First-principles data

At the r2SCAN level, SrPtO3 (Imma) (+2% biaxial strain in the (100) plane) shows an elastic strain energy of 9.805 meV atom⁻¹ and an average of the two in-plane principal stresses (tension taken as positive) of 6.130 GPa.
According to HSE06, monoclinic MnNb2O6 (C2/m, no. 12) has a max. atomic spin moment ms of 4.598 μ_B.